First-principles data

r2SCAN + T-matrix and Boltzmann transport run on ZnInGaO4 [R3m], Se_O, ordered model, O site with 1 Ga and 3 Zn nearest neighbors, neutral defect density 1e20 cm⁻³ (remark: this method missed its lab check; the real, disordered material conducts heat much less well) finished: average rate of phonon scattering by defects at 0.5 THz from bond-stiffness changes alone = 0.0072 ns⁻¹, average rate of phonon scattering by defects at 1 THz from bond-stiffness changes alone = 0.14 ns⁻¹, average rate of phonon scattering by defects at 1.5 THz from bond-stiffness changes alone = 1.2 ns⁻¹, average rate of phonon scattering by defects at 2 THz from bond-stiffness changes alone = 11 ns⁻¹, average rate of phonon scattering by defects at 3 THz from bond-stiffness changes alone = 58 ns⁻¹, average rate of phonon scattering by defects at 4 THz from bond-stiffness changes alone = 48 ns⁻¹
PBEsol (partly with r2SCAN force constants) + T-matrix and Boltzmann transport run on 4H-SiC, La_C, 4H phase, 1×10²⁰ cm⁻³ of off-center La_C(h) in the -1 charge state, without electron-phonon scattering (remark: the same calculation in r2SCAN missed its lab check on dopants that give free carriers; the defect's scattering is probably a little low; from a small supercell, whose images affect the defect strongly) finished: average rate of phonon scattering by defects at 2 THz from bond-stiffness changes alone = 0.61 ns⁻¹, average rate of phonon scattering by defects at 3 THz from bond-stiffness changes alone = 3.9 ns⁻¹, average rate of phonon scattering by defects at 4 THz from bond-stiffness changes alone = 17 ns⁻¹, average rate of phonon scattering by defects at 6 THz from bond-stiffness changes alone = 190 ns⁻¹, average rate of phonon scattering by defects at 8 THz from bond-stiffness changes alone = 240 ns⁻¹, average rate of phonon scattering by defects at 12 THz from bond-stiffness changes alone = 180 ns⁻¹
PBEsol (partly with r2SCAN force constants) + T-matrix and Boltzmann transport run on zinc-blende InP, F_P, neutral, off-site F, vacancy–interstitial-like, defect concentration 1×10²⁰ cm⁻³ (remark: the same calculation in r2SCAN missed its lab check; rough, as an atom is too loosely held to be harmonic) finished: average rate of phonon scattering by defects at 0.5 THz from bond-stiffness changes alone = 0.67 ns⁻¹, average rate of phonon scattering by defects at 1 THz from bond-stiffness changes alone = 75 ns⁻¹, average rate of phonon scattering by defects at 1.5 THz from bond-stiffness changes alone = 69 ns⁻¹, average rate of phonon scattering by defects at 2 THz from bond-stiffness changes alone = 71 ns⁻¹, average rate of phonon scattering by defects at 3 THz from bond-stiffness changes alone = 180 ns⁻¹
HSE06 (partly with r2SCAN force constants) + T-matrix and Boltzmann transport run on 2H-AlN, H_N, neutral, off-site H, vacancy–interstitial-like, defect concentration 1×10²⁰ cm⁻³ (remark: the same calculation in r2SCAN missed its lab check) finished: average rate of phonon scattering by defects at 2 THz from bond-stiffness changes alone = 2.0 ns⁻¹, average rate of phonon scattering by defects at 3 THz from bond-stiffness changes alone = 17 ns⁻¹, average rate of phonon scattering by defects at 4 THz from bond-stiffness changes alone = 140 ns⁻¹, average rate of phonon scattering by defects at 6 THz from bond-stiffness changes alone = 140 ns⁻¹, average rate of phonon scattering by defects at 8 THz from bond-stiffness changes alone = 100 ns⁻¹, average rate of phonon scattering by defects at 12 THz from bond-stiffness changes alone = 110 ns⁻¹
PBEsol (partly with r2SCAN force constants) + T-matrix and Boltzmann transport run on diamond (C), In_C, 1 × 10^20 defects per cm^3, each with charge +1 and 2 unpaired electrons, no phonon scattering by free carriers (remark: the same calculation in r2SCAN missed its lab check on dopants that give free carriers; leaves out scattering by the defect's spin or reorientation; rough, as its spin state depends on the k-points) finished: average rate of phonon scattering by defects at 4 THz from bond-stiffness changes alone = 2.2 ns⁻¹, average rate of phonon scattering by defects at 6 THz from bond-stiffness changes alone = 14 ns⁻¹, average rate of phonon scattering by defects at 8 THz from bond-stiffness changes alone = 67 ns⁻¹, average rate of phonon scattering by defects at 12 THz from bond-stiffness changes alone = 320 ns⁻¹, average rate of phonon scattering by defects at 16 THz from bond-stiffness changes alone = 230 ns⁻¹, average rate of phonon scattering by defects at 24 THz from bond-stiffness changes alone = 120 ns⁻¹